LAK + Boltzmann transport with a constant mean free path predicts that CuHf₂Si₄ [Cmcm] (r²SCAN geometry, c < a < b setting) (remark: the same calculation in r2SCAN missed its lab check; so anisotropic that a polycrystal's value can lie far from the mean) has a Hall carrier density at 295 K from the absolute value of the average Hall coefficient of 1.00 ×10²² cm⁻³ and a Hall mobility μ_H at 295 K per nanometer of mean free path of 2.74 cm2/V·s.

HISS gives boron at an interstitial site (Bᵢ) in m-HfO₂ (spin-polarized, total moment 1 μB at charge state +2 and 0 μB at charge state +1, not the lowest-energy structure but a metastable one at charge state +2) (remark: one charge is never the lowest (negative U); such values missed their lab check) an emission FWHM at 0 K for electron capture in charge state +2 of 0.60 eV.

HSE06 predicts that wurtzite AlN alloyed with Fe at 16.7% of the cation sites (stress-free, Al₄₀Fe₈N₄₈ SQS supercell, one configuration, monodomain) (remark: the same calculation in r2SCAN+rVV10 missed its lab check; an electronic state is unsure) has a d33 of 5.5 pm/V, a d31 of -2.3 pm/V, a d15 of -2.4 pm/V and a clamped-film piezoelectric coefficient d33,f along c of 4.00 pm/V.

r2SCAN ΔSCF on r2SCAN+rVV10 geometries predicts that a surface Cu atom (bonded to 9 Cu, and to Cl and Mo of the adsorbate; level with the adsorbate-free surface's top heavy atom; one of 2 alike) beside reacted MoOCl4 (split into Cl3MoO (on Cu) and Cl (on Cu)) on bare Cu(111) surface (surface coverage 1.14 nm⁻²) (remark: its lab check passed, but had no case like this; other products may be lower) has a Cu 2p3/2 binding energy (referenced to the Fermi level, calibrated to one measured line) of 932.60 eV, a XPS chemical shift of Cu 2p3/2 from the substrate component of -0.20 eV, a Cu 2p3/2 BE shift from the substrate line (initial-state part only) of -0.30 eV and a final-state term of ΔE_B(Cu 2p3/2) relative to the substrate peak of 0.10 eV.

r2SCAN predicts that interstitial H in W [Im-3m] (in the lowest form on its migration path) (remark: the same calculation in PBEsol missed its lab check) has a relaxation volume of 2.7 Å3.

r2SCAN + T-matrix and Boltzmann transport predicts that scandium on the zinc site (ScZn) in ZnO (defects of charge +1 at 1×10²⁰ cm⁻³, no scattering by free electrons or holes, mean over crystal directions) (remark: this method missed its lab check on dopants that give free carriers; the defect's scattering is probably a little low) has a lattice thermal conductivity κ_L at 300 K for a boundary mean free path of 20 nm of 10.2 W m⁻¹ K⁻¹, a lattice thermal conductivity κ_L at 300 K for a boundary mean free path of 100 nm of 19.6 W m⁻¹ K⁻¹ and a lattice thermal conductivity κ_L at 300 K for a boundary mean free path of 1000 nm of 31.1 W m⁻¹ K⁻¹.

HSE06 on r2SCAN geometries gives an O atom (bonded to 3 In and 1 Zn; 3.60 Å from the defect) at interstitial H (charge +1; as a hydroxyl; nearest metals Ga at 2.3 Å, Zn at 2.5 Å, Zn at 2.5 Å, In at 2.6 Å and Zn at 2.7 Å) in InGaZnO₄ in the amorphous phase (remark: such values missed their lab check; a learned potential made the glass) a ¹⁷O quadrupolar coupling constant C_Q of 2.17 MHz.

r2SCAN-D4//ωB97X-D3(BJ) predicts that the vapor-phase conversion of SiCl(CH₃)₃ and BH₃ into SiH(CH₃)₃ and BH₂Cl by exchange of ligands (remark: not checked against measurements) has an enthalpy barrier at 298 K with respect to the free reactants on the singlet potential energy surface of 36.4 kJ/mol.

LDA gives ZnO with dual cation substitution by Na (25%) and Ga (25%) in the layered-hexagonal (h-BN-type) phase, layers held planar (zero stress, one Zn₂₄Na₁₂Ga₁₂O₄₈ special quasirandom structure (SQS)) (remark: the same calculation in HSE06 missed its lab check) a computed energy gap (counting any defect levels) of 0.52 eV.

r2SCAN+rVV10 predicts that wurtzite AlN alloyed with Sc at 41.7% of the cation sites ((0001) thin film under -3% biaxial strain, one quasirandom Al₂₈Sc₂₀N₄₈ supercell) (remark: not checked against measurements) has a static k value perpendicular to the c-axis at fixed strain of 9.57 and a c-axis static dielectric constant, strain-clamped of 11.74.

r2SCAN predicts that a Ga atom (with a share of the trapped electrons; neighbours O at 1.84, 1.90 and 1.96 Å; nearest metal In at 2.68 Å; 4.01 Å from the defect) at interstitial H (charge -1; as a hydroxyl; nearest metals In at 2.5 Å, Ga at 2.5 Å, In at 2.6 Å, In at 2.6 Å and In at 2.9 Å) in amorphous In-Ga mixed oxide with a molar In-to-Ga ratio of 2:1 (remark: not checked against measurements; a learned potential made the glass; it may ionize in a larger cell; metals trap two of the electrons, and in HSE06 such forms are almost never as stable as charge +1; includes a lasting rearrangement of the glass; without the cell's charged background, about 0.2 eV higher per unit of positive charge; with the core hole its sign may differ) has an initial-state Ga 1s core-level binding energy shift relative to the Ga average in the defect-free film of 0.09 eV and an initial-state Ga 1s core-level shift (CLS) from the same atom's binding energy in the pristine structure of 0.03 eV.

rev-vdW-DF2 gives an ordered monolayer of the thiol C11H22S (R-SH → RS* + H*, R = undec-10-enyl, H* on a surface anion) on bare (0001) surface of α-Al₂O₃ (1-molecule cell, 5.11 molecules/nm²) a number of gauche defects in the tails of 0 per cell, a number of adsorbate–surface bonds averaged over the molecules of 1 per molecule and a S–Al adsorption bond length (S of the molecule, Al of the surface) of 2.22 Å.

r2SCAN+rVV10 predicts that a freestanding rutile-type GeO₂ (P42/mnm) nanosheet with (100) faces and a thickness of 8 cation layers (zero adsorbate coverage) (remark: not checked against measurements; the k-mesh can miss a band edge) has an ionisation energy (mean of both faces) of 8.71 eV, an EA (average of both surfaces) of 6.03 eV and a computed energy gap (counting any surface states) of 2.68 eV.

r2SCAN+rVV10//rev-vdW-DF2 predicts that the reaction cyclo[C(C(C)(CH))CHCHC(CH2)CHCH]* → cyclo[C(CC)CHCHC(CH2)CHCH]* + CH* on Ru(0001) (remark: not checked against measurements) has a ΔE_rxn (species adsorbed separately) of -0.23 eV.

rev-vdW-DF2 on r2SCAN+rVV10 geometries predicts that one CO molecule in densified amorphous SiO2 (at one cell's lowest site, centred 2.56 Å from the nearest atom of the undisturbed glass, closest contact C to O 2.69 Å) (remark: not checked against measurements; the glass is a bond-switching model) has a ΔE_sol (free gas → dissolved state, negative if exothermic) of 0.00 eV.

BEEF-vdW on rescaled rev-vdW-DF2 geometries gives I in place of one Si atom 5.1 Å below the Si-terminated C49-TiSi2(021) surface (axes a < c < b) (remark: the same calculation in rev-vdW-DF2 missed its lab check on pure metals; the real surface would probably be partly covered by its own adatoms) an E_sub (I from HI(g) − ½H₂(g), Si to Si(s)) of 3.44 eV.

r2SCAN+rVV10 gives 1,2,4-triazole adsorbed on Si(100)-(2×1), with one OH and one H on each dimer, and every OH on the same side of the row (adsorbed without dissociation, 0.85/nm²) (remark: not checked against measurements) an E_ads (negative for stable adsorption) of -0.83 eV.

r2SCAN+rVV10 predicts that the reaction Ru(tmm)(CO)3 → Ru(tmm)(CO)2* + CO (Ru(tmm)(CO)3 = tricarbonyl(trimethylenemethane)ruthenium) at a full inhibitor layer of 3-hexyne (bound by hexyne + H* → C6H11*; 2.8 per nm²) on OH-covered Cu₂O(100) (5.6 bridging OH per nm²), a model for native Cu oxide (in-plane cell area 1.43 nm²) (remark: an unconfirmed saddle) has a transition-state Ru–O distance (reacting atoms) of 2.91 Å and a transition-state Ru–C distance (reacting atoms) of 2.90 Å.

HSE06 (partly with r2SCAN force constants) + T-matrix and Boltzmann transport predicts that hydrogen at an interstitial site (Hᵢ) in zinc-blende GeSi (ordered model, q = -1, n_def = 1×10²⁰ cm⁻³, without phonon-carrier scattering) (remark: the same calculation in r2SCAN missed its lab check on dopants that give free carriers; from a small supercell, whose images affect the defect strongly; the real, disordered material conducts heat much less well) has an average inverse relaxation time for phonon-defect scattering at 0.5 THz (force-constant change ΔK only) of 0.0051 ns⁻¹, an average inverse relaxation time for phonon-defect scattering at 1 THz (force-constant change ΔK only) of 0.089 ns⁻¹, an average inverse relaxation time for phonon-defect scattering at 1.5 THz (force-constant change ΔK only) of 0.55 ns⁻¹, an average inverse relaxation time for phonon-defect scattering at 2 THz (force-constant change ΔK only) of 2.8 ns⁻¹, an average inverse relaxation time for phonon-defect scattering at 3 THz (force-constant change ΔK only) of 44 ns⁻¹ and an average inverse relaxation time for phonon-defect scattering at 4 THz (force-constant change ΔK only) of 24 ns⁻¹.

r2SCAN+rVV10 gives a neutral Sn atom on Ge's site in adsorbate-free Ge(001)-(2×1) (in-plane supercell area 1.28 nm²) (remark: this method missed its lab check) an energy of the atom in the outermost layer relative to the ninth layer of -0.49 eV, a ΔE_seg (L9 → L2), <0 favourable of -0.22 eV, a layer-9-to-layer-3 segregation energy, inter-row position, negative values favour segregation of -0.23 eV, a ΔE(9→4) between dimer rows, negative when favorable of -0.14 eV, an E(layer 4, under a dimer row) − E(layer 9) of 0.06 eV and a layer-9-to-layer-6 segregation energy, negative values favour segregation of -0.02 eV.

TASK on r2SCAN geometries gives Ge-substituted InAs (F-43m, 3.7% Ge occupancy on the As site, 6.6×10²⁰ cm⁻³) (neutral dopants in a periodic supercell, lattice constants fixed at the undoped r2SCAN+rVV10 values, without SOC) (remark: the same calculation in HSE06 missed its lab check) a computed E_g(charged) − E_g(neutral) for the undoped host with as many holes in jellium of 0.014 eV, an optical bandgap increase of the undoped host with as many holes in a homogeneous neutralizing background of 0.416 eV, a Drude effective mass of the pure host with as many valence-band holes on a homogeneous negative background of 0.467 mₑ and an unscreened free-carrier plasma energy of the dopant-free host under p-type jellium doping to the same carrier concentration of 1.39 eV.

RPBE ΔSCF on r2SCAN+rVV10 geometries predicts that a surface Co atom (bonded to 9 Co, and to O of the adsorbate; level with the adsorbate-free surface's top heavy atom; one of 3 alike) beside the adsorbed product of the step MoOCl4 → MoOCl3* + Cl* on bare Co(0001) surface (surface coverage 1.19 nm⁻²) (remark: its lab check passed, but had no case like this; its calibration, in a metal, may not carry over; the product may have lower forms; about the mean of a spin-split line) has a Co 2p3/2 binding energy (referenced to the Fermi level, calibrated to one measured line) of 778.20 eV.

r2SCAN with semicore states predicts that an In atom (bonded to 5 O at 2.06 to 2.40 Å) in amorphous oxide with a metal composition of In:Ga:Zn = 4:1:1 (melt-quench model no. 3, without defects) (remark: such values missed their lab check, which had only other elements; a learned potential made the glass) has a quadrupole coupling constant C_Q of ¹¹⁵In of -300 MHz.

RPBE + harmonic transition-state theory on rescaled r2SCAN geometries and vibrations gives Sᵢ diffusion in AlNi [Pm-3m] (S₂ atmosphere at 1 bar, treated as a dilute solid solution with no compound precipitation) (remark: not checked against measurements; the small cell strains the saddle, raising its energy) a log₁₀ of the permeability Φ (atoms m⁻¹ s⁻¹) at 100 °C of -33.3, a log₁₀ of the permeability Φ (atoms m⁻¹ s⁻¹) at 400 °C of -10.6 and a log₁₀ of the permeability Φ (atoms m⁻¹ s⁻¹) at 800 °C of -0.1.

r2SCAN + Boltzmann transport with a constant mean free path gives In2Bi [P63/mmc] (r2SCAN structure) (remark: not checked against measurements; without dispersion, so weakly bound layers or chains may lie too far apart) a transverse Lorentz-force magnetoresistance Δρ/ρ (mean over three axes, B × MFP = 100 T nm) of 4.1 %, a transverse Lorentz-force magnetoresistance Δρ/ρ (mean over three axes, B × MFP = 1000 T nm) of 74 %, a longitudinal orbital MR (three-axis average, field × mean free path = 100 T nm) of 1.5 % and a longitudinal orbital MR (three-axis average, field × mean free path = 1000 T nm) of 23 %.

scalar-relativistic r2SCAN predicts that a free pair of neutral helium and lanthanum atoms (collision: head-on, energy: CM frame, electronic state: lowest found) (remark: not checked against measurements; r2SCAN's free La atom has a configuration that isn't the lowest in CCSD(T)) has a minimum approach distance at an energy of 1 eV of 1.894 Å, a minimum approach distance at an energy of 3 eV of 1.615 Å, a minimum approach distance at an energy of 10 eV of 1.292 Å, a minimum approach distance at an energy of 30 eV of 0.989 Å and a minimum approach distance at an energy of 100 eV of 0.706 Å.

r2SCAN ΔSCF gives an O atom (neighbours In at 2.08 Å (which has 4 O), In at 2.10 Å (6 O), In at 2.11 Å (5 O), In at 2.23 Å (6 O); 2.82 Å from the defect) at an O vacancy (charge +2; the missing O was bonded to 4 In; nearest metals In at 2.4 Å, In at 2.6 Å, In at 2.6 Å, In at 2.7 Å and Ga at 3.8 Å) in amorphous oxide with a metal composition of In:Ga:Zn = 3:2:1 (remark: not checked against measurements; a learned potential made the glass; without the cell's charged background, about 0.2 eV higher per unit of positive charge) an O 1s core-level shift (CLS) from the mean O binding energy in the pristine film of 0.01 eV.

rev-vdW-DF2 predicts that AlH₃(N(CH₃)₃) adsorbed on Al/Co-terminated CoAl(110) (remark: this method missed its lab check on binding energies) has a harmonic ΔG_ads at 200 °C, 10 Pa of -2.14 eV, a harmonic ΔG_ads at 300 °C, 10 Pa of -1.88 eV and a harmonic ΔG_ads at 400 °C, 10 Pa of -1.62 eV.

binary-encounter-Bethe (BEB) theory on Hartree-Fock orbitals with an ωB97M-V threshold gives gaseous SiMe(vinyl) (name: methyl(vinyl)silicon) (remark: not checked against measurements) a peak electron-impact TICS of 11.7 Å² and an electron kinetic energy at the ionisation cross-section peak (E_peak) of 64 eV.

HSE06 predicts that C on N's site next to interstitial H in wurtzite AlN [P63mc] (charge -1, spin 1/2, about Cs symmetry, nucleus: Al with 4 N at 1.90 to 1.93 Å and 1 H at 2.10 Å, 2.1 Å from the atom with the most spin, mean of 2 alike) (remark: this charge is never the stable one; the isotropic part lacks core polarization) has an isotropic component of the aluminum-27 hyperfine interaction of -12.1 MHz and a ²⁷Al anisotropic hyperfine constant b (A∥ = a + 2b) of 3.38 MHz.

ωB97M(2) with measured sublimation enthalpies and rev-vdW-DF2's formation energy of the solid gives the reaction 2 Ni(dmap)2(g) + SiH3CH3(g) → Ni2Si(s) + 4 CH3N(CH3)CH2C(CH3)O(g) + 3 H2(g) + CH4(g) (dmap: 1-dimethylamino-2-propoxide) (remark: the same calculation in ωB97M-V missed its lab check) a ΔH(298 K) of reaction of 1.27 eV.

r2SCAN+rVV10 with HSE06 band edges gives nitrogen on the antimony site (NSb) in GaSb (remark: an unsure finite-size correction; spin-orbit coupling matters here, and is left out; a charge may not be stable) a (−1/−2) charge transition level above the VBM of 0.66 eV and a (−1/−2) charge transition level below the CBM of 0.22 eV.